DFT results

crystal & symmetry & case & method & remark & result \\
\hline
4H-SiC(0001) with every top-layer Si capped by one OH & - & reaction O-H* + AlMe3 → O-AlMe2* + CH4 (first ligand exchange), 0.98 nm² supercell & r2SCAN+rVV10 & on the hexagonally stacked one of this polytype's two terraces & zero-point correction to the activation barrier (from the adsorbed state) -0.09 eV; zero-point correction to the transition-state energy (relative to the separated reactants) -0.01 eV; zero-point correction to the adsorption energy before reaction 0.08 eV; zero-point correction to the reaction energy (from the separated reactants to the separated products) 0.07 eV \\
monoclinic HfO2 & P21/c & In on Hf's site next to Mg on Hf's site, charge -1, atom: Mg with 7 O at 2.03 to 2.31 Å, part of the defect & r2SCAN ΔSCF & such values missed their lab check, which had only other elements; the frozen core may make Mg's shifts 10 to 20% too large & core-level Mg 2p binding-energy shift (relative to Mg on Hf's site at charge -2) 0.43 eV; initial-state part of the Mg 2p shift (relative to Mg on Hf's site at charge -2) 0.43 eV; final-state (screening) part of the Mg 2p shift (relative to Mg on Hf's site at charge -2) 0.00 eV \\
α-quartz silica & P3$_2$21 & complex of a substitutional Al impurity at the Si site and a substitutional Zr impurity at the Si site, charge 0, spin 1/2, about C1 symmetry, nucleus: Zr with 4 O at 1.90 to 2.03 Å, part of the defect, 2.03 Å from the atom with the most spin & r2SCAN on HSE06 geometries & HSE06, which gave the structure, may spread the hole too far; the isotropic part is numerically unsure by about 3 MHz; the isotropic part lacks core polarization; in a test radical the isotropic part was over 25% off the all-electron value & isotropic ⁹¹Zr hyperfine coupling a 11.0 MHz \\
initially bare Ta(110), after adsorbing 1.1 Cl per nm² & - & 0.92 nm² cell & r2SCAN+rVV10 & - & mean Bader charge before the modification (surface Ta bonded to 1 Cl of the added atoms) -0.12 e; mean Bader charge after the modification (surface Ta bonded to 1 Cl of the added atoms) 0.09 e; mean length of the intact back bonds to Ta before the modification (surface Ta bonded to 1 Cl of the added atoms) 2.825 Å; mean length of the intact back bonds to Ta after the modification (surface Ta bonded to 1 Cl of the added atoms) 2.853 Å \\
the gas-phase protolysis RuCl4 + N2H4 → Ru(NH2NH)Cl3 + HCl & - & - & PW6B95-D3(BJ)//ωB97X-D3(BJ) & the same calculation in ωB97M-V missed its lab check on activation energies; a ground state's spin is unsure & activation enthalpy at 298 K (from separated reactants, triplet path) -58.1 kJ/mol \\
amorphous GaZnO_x (Ga/Zn = 1/1) & - & Ga atom (bonded to 4 O; 3.00 Å from the defect) at interstitial H (charge -1; as a hydroxyl; nearest metals Ga at 2.3 Å, Zn at 2.4 Å, Zn at 2.6 Å, Zn at 2.7 Å and Zn at 2.9 Å) & HSE06 on r2SCAN geometries & such values missed their lab check; a learned potential made the glass; metals trap two of the electrons & quadrupole coupling C_Q of ⁷¹Ga -19.9 MHz \\
clean Rh(111) & - & band of the Ni-C stretch of C bonded to Ni and O (one mode per cell) at the reacting site after the step Ni(CO)4 → Ni(CO)3* + CO*, cell area 1.0 nm² & rev-vdW-DF2 & the product may have lower forms & mean length of the stretching bonds 1.784 Å \\
oxygen vacancy near the interface between Al$_2$O$_3$ and As-terminated In$_{0.5}$Ga$_{0.5}$As(001) & - & 1.8 Å into the amorphous Al2O3 from interface 1, the upper As-terminated (001) face of In0.5Ga0.5As against Al2O3, at a site bonded to 4 Al, Fermi level at the VBM of In0.5Ga0.5As, against O2 molecules & DFT (r2SCAN) & one site in one model; the carrier is trapped on other atoms nearby; not checked against measurements & formation energy (charge +1) 6.94 eV \\
wurtzite gallium nitride & P6$_3$mc & complex of a substitutional F impurity at the N site and a substitutional Ge impurity at the Ga site, total magnetic moment 0 μB for q = +3 and 1 μB for q = +2 & hybrid DFT (HSE06) & one charge is never the lowest (negative U); the pair isn't bound at some charges; one vibration describes it poorly; from an extrapolated curve; such values missed their lab check & Huang Rhys factor (charge +2, from the geometry of charge +3) 49 \\
hydroxylated hexagonal La2O3(0001), with 10.0 OH per nm² & - & band of the bend of OH bonded to three La (mixed with the antisymmetric La-O stretch of OH bonded to three La; the 5th highest in wavenumber of 6 such; 6 modes per cell), 1.2 nm² cell & r2SCAN+rVV10 & such values missed their lab check in r2SCAN+rVV10; one of several forms of this termination & harmonic wavenumber of the band's lowest mode 463 cm-1; harmonic wavenumber of the band's highest mode 557 cm-1; harmonic wavenumber (as seen by a field normal to the surface) 522 cm-1; harmonic wavenumber (as seen by a field parallel to the surface) 515 cm-1 \\
amorphous In-Ga oxide (In:Ga = 1:2) & - & H atom (of a hydroxyl; nearest O at 0.991 and 1.56 Å; its O has Ga at 1.92 Å (which has 4 O), Ga at 2.13 Å (5 O), In at 2.42 Å (6 O)) at interstitial H (charge -1; as a hydroxyl; nearest metals Ga at 2.4 Å, Ga at 2.5 Å, Ga at 2.6 Å, Ga at 2.6 Å and In at 2.8 Å) & DFT (r2SCAN) & such values missed their lab check, which had only other elements; a learned potential made the glass; metals trap two of the electrons, and in HSE06 such forms are almost never as stable as charge +1; includes a lasting rearrangement of the glass & quadrupole coupling C_Q of ²H 0.203 MHz; field-gradient asymmetry η 0.09 \\
a Ga dangling bond (backed by three N) near the interface of Al2O3 on Al0.25Ga0.75N(0001) & - & 0.9 Å into the Al0.25Ga0.75N from interface 1, the Ga face, (0001), of Al0.25Ga0.75N against Al2O3, total charge 0, reaction: among the atoms of Ga-F + H2O, a step that breaks Ga-F, O-Al, Al-F and O-H and forms O-H, Al-O and Al-F & hybrid DFT (HSE06) & one path at one site in one model; a more direct path may be much lower; not checked against measurements & energy of the transition state relative to the neutral passivated site alone and H2O in the gas 1.55 eV \\
hydrogen-terminated AlN(000-1) surface & - & reaction Mg(C5H5)2(g) + H* → MgC5H5* + C5H6(g) (exchange with a surface group; the molecule's C atom bonds to the surface group's H atom, and the rest of the molecule stays on the surface) at a surface N atom, 3/4 ML H, 1.00 nm² supercell & r2SCAN+rVV10 & crowded by its periodic images & zero-point correction to the activation barrier (from the adsorbed state) -0.13 eV; zero-point correction to the transition-state energy (relative to the separated reactants) -0.15 eV \\
amorphous-phase InGaZnO$_4$ & - & Ga atom (bonded to 4 O; 3.99 Å from the defect) at an O vacancy with one H 2.3 Å away (charge +1; as H on metal; the missing O was bonded to 1 In, 1 Ga and 2 Zn; the metals nearest to the vacant site are Ga at 2.0 Å, Zn at 2.2 Å, Zn at 2.4 Å, In at 3.0 Å and Ga at 3.1 Å) & HSE06 on r2SCAN geometries & such values missed their lab check; a learned potential made the glass & quadrupole coupling C_Q of ⁷¹Ga -15.3 MHz \\
wurtzite ZnO & P63mc & Pd on Zn's site, charge 0, spin 1, about Cs symmetry, nucleus: Pd with 4 O at 2.12 to 2.14 Å, part of the defect and with the most spin & DD-PBE0 on HSE06 geometries & - & net spin on the atom (in its Voronoi cell) 1.396 electrons \\
splitting of surface-bound TiBr$_2$ into surface-bound TiBr and one bromine adatom on the silicon/titanium-terminated (131) face of C54 TiSi$_2$ (a-axis shortest, c-axis longest) & - & - & optB88-vdW//rev-vdW-DF2 & this method puts whole depositions too far uphill & reaction energy (each species adsorbed separately) 0.75 eV \\